crystal	symmetry	system	method	remark	result
clean NiAl(110)	-	surface Ni atom (bonded to H, 6 Al and 4 Ni; 0.1 Å below the adsorbate-free surface's top heavy atom) beside reacted GeH4 (split into GeH3 (on Ni) and H (on Ni)), coverage 1.08 × 10¹⁴ cm⁻²	r2SCAN ΔSCF on r2SCAN+rVV10 geometries	its lab check passed, but had no case like this; other products may be lower	EB(Ni 2p3/2) (EF = 0, calibrated to one experimental line) 852.73 eV; nickel 2p3/2 core-electron binding energy shift (ΔCEBE) from the same level in the substrate -0.14 eV; initial-state contribution to the substrate-referenced nickel 2p3/2 binding-energy shift -0.15 eV; relaxation contribution to the Ni 2p3/2 chemical shift with respect to the substrate peak 0.01 eV
wurtzite GaN with Nd on 4.17% of the cation sites	-	stress-free, one quasi-random Ga46Nd2N48 cell, uniform polarization reversal through the layered hexagonal structure	r2SCAN+rVV10	4f levels left out	transition-state cell volume normalised by the number of cation sites 22.85 Å³; ratio of lattice constants c/a at the transition state 1.420; calculated band-gap energy (at the transition state) 1.76 eV
gas-phase electron-impact dissociative ionization Hf(NH2)4 + e⁻ → NH2⁺ + Hf(NH2)3 + 2e⁻	-	-	CCSD(T)//ωB97X-D3(BJ)	not checked against measurements	thermodynamic threshold energy at 0 K 15.67 eV
polar orthorhombic (Pca21) HfO2 with Al on 12.5% of the cation sites and Ta on 12.5% of the cation sites	-	stress-free, one quasi-random Hf24Al4Ta4O64 cell, uniform polarization reversal with oxygen crossing the cation planes, through Pbcm	r2SCAN+rVV10	not checked against measurements	switching barrier Eb 161.0 meV per formula unit; energy of the switched state referenced to the as-built state, dopants staying on the same sites 2.3 meV per formula unit; Ps along c (ΔP/2) 83.1 μC/cm2
titanium nitride (TiN)	Fm-3m, no. 225	Ag diffusion via vacancies, on the N sublattice, in a pair with one N vacancy	HSE06 on r2SCAN geometries	not checked against measurements; a hybrid on so coarse a k-mesh is unreliable in a metal; activation energies built on it missed their lab check	Em (3D) 3.36 eV
amorphous InGaZnO4 (cooled at 270 K/ps)	-	O atom (bonded to 1 Ga and 3 Zn; 3.24 Å from the defect) at an O vacancy (charge 0; the missing O was bonded to 2 In and 2 Zn; nearest metals Zn at 1.7 Å, In at 1.9 Å, In at 2.1 Å, Zn at 2.6 Å and Zn at 3.2 Å)	r²SCAN	such values missed their lab check; a learned potential made the glass	nuclear quadrupole coupling constant C_Q of ¹⁷O 2.61 MHz; ηQ 0.50
second transition state in the aqueous cleavage of the B-O bond of B(OH)2-OSi(OH)3 (a cluster model of borosilicate glass) by water (helped by NH3)	-	3 further explicit waters, etchant at 1 mol/L, associative path; at this point: B-O breaks	ωB97M-V/SMD//B3LYP-D4	-	Wiberg bond order (WBO) of the boron–oxygen bond to the leaving group 0.27; IAO atomic charge at the B centre 0.90 e; partial charge on the leaving oxygen from intrinsic atomic orbital analysis -0.99 e
HfO2	P21/c	baddeleyite structure, axes a < b < c, β = 100°, in compression along [010], other stresses relaxed	r²SCAN	-	transverse strain along [100] at 0.8% compressive strain 0.4 %; transverse strain along [100] at 2% compressive strain 0.8 %; transverse strain along [100] at 4% compressive strain 1.5 %; transverse strain along [100] at 6% compressive strain 2.1 %; transverse strain along [100] at 8% compressive strain 2.7 %; transverse strain along [100] at 9% compressive strain 3.0 %
SiH4 precursor or reactant on an unpassivated monoclinic ZrO2(-111) surface	-	intact molecule, surface coverage 0.75 nm^-2	r2SCAN+rVV10	at best metastable, as a reacted form is lower in r2SCAN+rVV10	shortest bond from adsorbate H to surface Zr 2.06 Å; shortest bond from adsorbate Si to surface O 1.73 Å; largest Si-H bond length change upon adsorption 0.163 Å
amorphous indium gallium zinc oxide with an atomic ratio of In:Ga:Zn = 4:2:3	-	O atom (bonded to 3 Ga and 1 Zn at 1.86 to 2.31 Å), pristine, quenched model 6	r2SCAN with semicore states	such values missed their lab check; a learned potential made the glass	nuclear quadrupole coupling constant C_Q of ¹⁷O 2.73 MHz
wurtzite GaN	-	(0001) film at +1% biaxial strain, single domain	r2SCAN+rVV10	not checked against measurements	elastic constant C11 347 GPa; elastic constant C12 121 GPa; elastic constant C13 94 GPa; elastic constant C33 383 GPa; elastic constant C44 99 GPa
clean Si(001)-2×1, strained by +1.5% in its plane	-	neutral C atom on Si's site, calculated in a cell of 2.44 square nanometers	HSE06-D3(BJ)//r2SCAN+rVV10	r2SCAN+rVV10 missed its lab check	segregation energy from the ninth atomic layer to the top atomic layer (negative if favourable) -0.95 eV; segregation energy from the ninth atomic layer to the second atomic layer (negative if favourable) -0.12 eV; segregation energy from the ninth atomic layer to the third atomic layer (between the dimer rows) (negative if favourable) 0.51 eV; segregation energy from the ninth atomic layer to the third atomic layer (under a dimer row) (negative if favourable) -0.62 eV; segregation energy from the ninth atomic layer to the fourth atomic layer (between the dimer rows) (negative if favourable) 0.36 eV; segregation energy from the ninth atomic layer to the fourth atomic layer (under a dimer row) (negative if favourable) -0.71 eV
rutile TiO2	-	(100) film strained 50% of the way to the lattice of MoO2, space group Pnnm, the ideal rutile cell's axes	PBEsol on r2SCAN+rVV10 geometries	this method missed its lab check	ε∞ along a 7.04; high-frequency dielectric constant along b 7.26; c-axis electronic dielectric constant 8.83
amorphous SiO2 surface bearing 4.1 OH groups per nm²	-	(cyclopentadienyl)tris(dimethylamido)hafnium adsorbed on a full inhibitor layer of bis(dimethylamino)dimethylsilane (bound by SiMe2(NMe2)2 + H* → SiC4H12N* + C2H7N; 2.1 per nm²), cell footprint 1.45 nm²	rev-vdW-DF2//r2SCAN+rVV10	not checked against measurements; one patch of a glass that a learned potential made; the slab has a lower form	molecular adsorption energy (negative if bound) -0.73 eV
gaseous SnHI	-	name: hydridoiodotin	B2GP-PLYP-D3(BJ)//ωB97X-D3(BJ)	not checked against measurements	vertical ionization potential 8.74 eV; adiabatic ionization energy (AIE) 8.65 eV; adiabatic electron affinity EA_ad 1.54 eV
gallium arsenide (GaAs)	-	Va_Ga center, charge 0, spin 3/2, about C3v symmetry, nucleus: Ga with 4 As at 2.45 to 2.46 Å, 6.19 Å from the atom with the most spin, mean of 3 alike	DD-PBE0 on HSE06 geometries	rough, as it's sensitive to the k-mesh; the isotropic part lacks core polarization	A_iso(⁶⁹Ga) 5.90 MHz; b(⁶⁹Ga) (axial hf term, A∥ = a + 2b) 1.06 MHz